F on O's site in amorphous In-Ga-Zn oxide (In:Ga:Zn = 1:1:4), at an O site originally bonded to Ga at 1.85 Å, Ga at 1.85 Å, Zn at 1.92 Å
functional: HISS
remark: a learned potential made the glass; not checked against measurements; one site in one model
Fermi level, counted upwards from the conduction band minimum, at which the ion takes two electrons and parts into a neutral O vacancy and a distant ion (charge +1): 0.51 eV